oxygen vacancy near the interface between amorphous Al2O3 and ZnO(11-20), z = 0.5 Å into ZnO, with z = 0 at interface 1, site surrounded by 1 Al and 3 Zn nearest neighbours | HISS (remark: one site in one model; the same calculation in HSE06 missed its lab check) | thermodynamic charge transition level ε(+2/0) referenced to the ZnO valence band maximum: 2.74 eV